B in a void on the film side of the a-Ti0.50Si0.50/Si interface (wide sample 8, site 1, coordinated by 2 Ti and 4 Si) / HSE06 + SOC / impurity segregation energy from the bulk -0.66 eV / change in electron Schottky barrier height 0.012 eV